With rev-vdW-DF2, we obtain for Ni(CO)3 adsorbed on silicon-terminated NiSi2(111) after deposition of 15.6 at./nm² of silicon (supercell area of 1.15 nm²) a shortest Ni-Si distance (adsorbate Ni, surface Si) of 2.28 angstrom, an intramolecular Ni–C bond length of the adsorbed species of 1.79 angstrom and an intramolecular C–O bond length of the adsorbed species of 1.15 angstrom.
With rev-vdW-DF2, we obtain for NiCl2 adsorbed on Ni-terminated δ-Ni2Si(100) (axes b < a < c) precovered with 3.8 N(CH3)2 per nm² (supercell area of 1.05 nm²) (remark: the surface itself rearranges; the layer rearranges into a higher form than its reference, and a lower one may exist) a shortest Ni-Si distance (adsorbate Ni, surface Si) of 2.27 angstrom, a minimum Ni(ads)-Ni(surf) bond distance of 2.49 angstrom, a shortest Cl-Ni distance (adsorbate Cl, surface Ni) of 2.37 angstrom and a maximum Ni–Cl bond distance in the adsorbate of 2.33 angstrom.